First-principles data

With MACE-MPA-0 (machine-learned potential), we obtain for a neutral O interstitial in Hf4SnGeSi2O16 [P-4m2] (24-atom cell, from the pure elements) a ΔEf of 2.07 eV.
Calculations on a (111)-oriented film of LaH2 (t ≈ 10 Å, outermost H atoms replaced with N) with PBE yield a work function Φ of 3.79 eV.
With WC, we obtain for NiRuSi4 [P4/mmm] (remark: doubtful: it includes the strain energy of another functional's geometry) an E_mix (ref. NiSi2 and RuSi2, both Fm-3m) of -56.16 meV per atom.
With revPBE, we obtain for the (001) rock-salt ZrN surface [Fm-3m] (9.1 Å thick film) (remark: doubtful: it includes the strain energy of another functional's geometry) a surface formation energy of 1.20 J m⁻².
With PBEsol, we obtain for the Ge(In) defect (next to 1 As and 3 P) in In2B2AsP3 [Pm] (1 of 8 replaced) a ΔE_sub of -0.31 eV.
Calculations on the (110) beta-cristobalite SiO2 surface [I-42d] (7.1 Å thick film) with PBE0@PBE yield an ionisation energy of 9.92 eV. In the lab, SiO2 (amorphous) shows an ionisation energy of 9.4 eV.
Calculations on NiAg3 [Pm-3m] with PBE yield an average Fermi velocity of 4.861 10⁵ m/s.
With LDA, we obtain for the (001) Y2Al3As2 surface [C2/m] (7.0 Å thick film) a work function Φ of 3.75 eV.
With r²SCAN, we obtain for SnSi2 [P-1] a computed electronic band gap of 0.43 eV.
With PBEsol, we obtain for the (001) B20 NiSi surface [P213] (4.5 Å thick film) a work function Φ of 4.80 eV. In the lab, NiSi (Pnma) shows a work function of 4.84 eV (approximate value).
With PBEsol, we obtain for the As(Te) defect (site 1 of 2) in Cu2CdGeTe4 [C2] ((110)-oriented, in-plane biaxial strain of +0.75%, 1 of 20 sites doped) (remark: doubtful: it includes the strain energy of another functional's geometry) a ΔE_sub of 0.66 eV.
Calculations on In2SiGeO7 [Cm] with LDA yield a highest zone-center phonon frequency of the computed cell of 1078 cm^-1 and an E_mix (ref. In2Si2O7 and In2Ge2O7, both C2/m) of 3.174 meV per atom.
Calculations on the Te(Ir) (q = 0) defect in IrTe2 [Pa-3] (tellurium-rich, 24 atoms/cell) with optB88-vdW (remark: doubtful: it includes the strain energy of another functional's geometry) yield a ΔEf of 2.93 eV.
Calculations on the (100) face of anhydrite (CaSO4) (7.0 Å thick film) with PBE0@PBE yield a conduction band minimum below the vacuum level of 0.94 eV.
Calculations on L12 FeCu3 [Pm-3m] with r²SCAN (remark: not the ground state) yield a total magnetic moment per atom of 0.74 μB/atom.
Calculations on the (110) surface of ZnCdO2 [P4/mmm] (4.5 Å film) with r²SCAN yield a mean nearest-neighbour distance of 2.135 Å, a slab thickness between the outermost nuclei of 2.445 Å and a min. internuclear distance of 2.006 Å.